First-principles data

| Formula | Space group | System | Method | Remark | Result |
|---|---|---|---|---|---|
| Ti(C₆H₆)₂ adsorbate on the silicon-terminated (111) face of C54-structured TiSi₂ already covered by 15.4 additional silicon atoms per square nanometer | - | 1.82 nm² cell | rev-vdW-DF2 | the surface itself rearranges; the layer is metastable | smallest bond length between Ti of the adsorbate and Si of the surface 2.67 Å; longest Ti-C bond length in the adsorbate 2.40 Å; max. C-C bond length (adsorbate) 1.43 Å |
| Al₃Ni | No. 62 | stoichiometric crystal | r2SCAN + transition-state theory with r2SCAN vibrations | this method missed its lab check on diffusion in compounds; leaves out a mechanism that could be faster; a lower path may exist | activation energy for net-transport (not tracer) diffusion of Al along the b axis at 300 °C 2.08 eV; lg D of Al parallel to b at 100 °C, mass-transport diffusivity rather than tracer diffusivity, D in cm² s⁻¹ -29.5; lg D of Al parallel to b at 300 °C, mass-transport diffusivity rather than tracer diffusivity, D in cm² s⁻¹ -19.7; lg D of Al parallel to b at 400 °C, mass-transport diffusivity rather than tracer diffusivity, D in cm² s⁻¹ -17.0; pre-exponential D0 for net mass transport of Al along [010], non-tracer 0.04 cm²/s; activation volume ΔV* of the net-transport diffusion coefficient of Al along b (not the tracer coefficient) 1.12 atomic volumes |
| cubic zinc-blende AlN with 8.33% of the cations substituted by Ca and 8.33% by Ge | - | stress-free, one quasi-random Al40Ca4Ge4N48 cell | HSE06 on r2SCAN+rVV10 geometries | not checked against measurements | valence band offset relative to the wurtzite phase (anion-aligned) 0.15 eV; conduction band minimum relative to that of the wurtzite phase, anion-aligned -0.27 eV |
| an O vacancy near the interface of SiO2 on the polar faces of GaN | - | 0.7 Å into the amorphous SiO2 from interface 1, the Ga face, (0001), of GaN against SiO2, at a site bonded to 2 Ga + 1 Si | HSE06 hybrid DFT | one site in one model; a metastable level; this method missed its lab check | vertical charge transition level above the GaN VBM (charge +2 → +1) 3.24 eV; energy gained by relaxing the defect in charge state +1 from the geometry of charge state +2 1.21 eV; vertical charge transition level above the GaN VBM (charge +1 → +2) 0.02 eV; energy gained by relaxing the defect in charge state +2 from the geometry of charge state +1 2.00 eV; mass-weighted displacement ΔQ between charge states +2 and +1 6.5 amu^½ Å |
| hydroxylated h-La₂O₃(0001) with 10.0 OH nm⁻² | - | surface O atom (bonded to 5 La; 3.2 Å below the surface's top heavy atom; one of 4 alike) | PBEsol ΔSCF on r2SCAN+rVV10 geometries | its lab check passed, but had no case like this; one of several forms of this termination; the surface is metastable, as it has a lower form; the substrate's O line converged slowly; a little less sure, as it converged slowly | binding energy offset of the oxygen 1s photoemission peak from the substrate's own peak -0.18 eV |
| multilayer WSe₂ (N = 4) in the AbA–CaC–AbA–BaB stacking arrangement | - | sites lettered from the bottom, anions in capitals | HSE06 on r2SCAN+rVV10 geometries | not checked against measurements | V_2 − V_1 (mean electrostatic potential at each layer's atoms, layers numbered from the bottom) 51.2 mV; V_3 − V_2 (mean electrostatic potential at each layer's atoms, layers numbered from the bottom) -44.4 mV; V_4 − V_3 (mean electrostatic potential at each layer's atoms, layers numbered from the bottom) -8.1 mV |
| a-InGaZnO (In:Ga:Zn = 3:1:1) | - | O atom (bonded to 3 In and 1 Ga; 3.78 Å from the defect) at interstitial H (charge +1; as a hydroxyl; nearest metals In at 2.5 Å, Ga at 2.6 Å, In at 2.7 Å, In at 2.7 Å and In at 2.8 Å) | HSE06 on r2SCAN geometries | such values missed their lab check; a learned potential made the glass | ¹⁷O C_Q -1.33 MHz |
| Ce-doped tetragonal HfO₂ (P42/nmc) with 6.25% of the cation sites substituted | - | clamped to the polar phase's (001) plane at -1% biaxial strain, in its own lowest orientation, one quasi-random Hf30Ce2O64 cell | r2SCAN meta-GGA | not checked against measurements | average ion-clamped dielectric constant ε∞ 4.89 |